pyrargyrite Ag₃SbS₃ in R3c (+1.2% (0001) biaxial strain) was studied in LDA, where its strain normal to the (0001) plane equals -2.113 %.
Within PBE, Ge₃C in P3m1 (-0.8% (0001) biaxial strain) is found to have a strain normal to the (0001) plane of 0.283 %.